Simulation summary

TaOF$_3$ [Immm]
functional: the Bethe-Salpeter equation for an X-ray absorption spectrum (on r2SCAN's bands)
X-ray absorption cross section at the first maximum of the oxygen K edge from the Bethe–Salpeter equation: 1.95 Mb

NH3OF4 [P1]
functional: the Bethe-Salpeter equation for an X-ray absorption spectrum (on r2SCAN's bands)
X-ray absorption cross section at the first maximum of the oxygen K edge from the Bethe–Salpeter equation: 9.56 Mb

(NO)(B$_2$F$_7$) [P2$_1$]
functional: the Bethe-Salpeter equation for an X-ray absorption spectrum (on r2SCAN's bands)
X-ray absorption cross section at the first maximum of the oxygen K edge from the Bethe–Salpeter equation: 9.69 Mb

Ga3OCl5 [P-1]
functional: the Bethe-Salpeter equation for an X-ray absorption spectrum (on r2SCAN's bands)
X-ray absorption cross section at the first maximum of the oxygen K edge from the Bethe–Salpeter equation: 3.40 Mb

RuOCl$_4$ [I4]
functional: the Bethe-Salpeter equation for an X-ray absorption spectrum (on r2SCAN's bands)
X-ray absorption cross section at the first maximum of the oxygen K edge from the Bethe–Salpeter equation: 6.09 Mb

(OF$_2$)(PF$_5$) [Pm]
functional: the Bethe-Salpeter equation for an X-ray absorption spectrum (on r2SCAN's bands)
X-ray absorption cross section at the first maximum of the oxygen K edge from the Bethe–Salpeter equation: 10.12 Mb